Calculated properties

We ran PBEsol on barium strontium titanium oxide (BaSrTi$_2$O$_6$) [Cm, No. 8] and found that its minimum optical phonon frequency ω$_{min}$ at the Γ point (imaginary modes negative) is 95.79 cm-1, its direction-averaged optical dielectric constant is 6.184 and its polarization-averaged long-wavelength refractive index is 2.487. As measured, Ba0.5Sr0.5TiO3 (alloy, Pm-3m) has an electronic permittivity of 5.37 (298 K, square of refractive index, film deposited at 0% OMR, refractive index squared) and a refractive index of 1.97 (film, at 800 nm).
We ran RPBE on rhombohedral GeSe [R3m] (remark: doubtful: it relaxed to a cell whose proportions differ from the given one's by over 8%) and found that its minimum optical phonon frequency ω$_{min}$ at the Γ point (imaginary modes negative) is 116.7 cm-1.
We ran LDA on graphite (C) [P6$_3$/mmc, No. 194] (+1% isotropic strain within the (0001) plane) and found that its minimum optical phonon frequency ω$_{min}$ at the Γ point (imaginary modes negative) is 44.15 cm-1.
We ran rigid-ion Morse (force field) on magnesium titanium tin oxide (Mg$_4$TiSnO$_8$) [F$\bar{4}$3m, No. 216] and found that its minimum optical phonon frequency ω$_{min}$ at the Γ point (imaginary modes negative) is 153.9 cm-1.
When AsGaN$_2$ [P3m1, No. 156] is calculated with MACE-MPA-0 (machine-learned potential), the minimum optical phonon frequency ω$_{min}$ at the Γ point (imaginary modes negative) is 61.64 cm-1.
When calcium cadmium fluoride (CaCdF$_4$) [P4/nmm, No. 129] is calculated with PET-MAD-S 1.6+D3(BJ) (machine-learned potential), the minimum optical phonon frequency ω$_{min}$ at the Γ point (imaginary modes negative) is -126.0 cm-1.
When GeSc$_3$SbSe$_7$ [P3m1, No. 156] is calculated with rVV10, the minimum optical phonon frequency ω$_{min}$ at the Γ point (imaginary modes negative) is 16.65 cm-1.
When Al$_6$N$_5$Sb [Cm, No. 8] is calculated with MACE-MPA-0 (machine-learned potential), the minimum optical phonon frequency ω$_{min}$ at the Γ point (imaginary modes negative) is 80.54 cm-1.